Simulation summary

Within r²SCAN, O vacancy in low-density a-InGaZnO4 (density 5.53 g/cm³) (168-atom supercell, sample 2, EF at the CBM, referenced to ½O2) (remark: a learned potential made the glass; not checked against measurements) is found to have a lowest formation energy plus long-range migration barrier (charge +2) of 3.87 eV.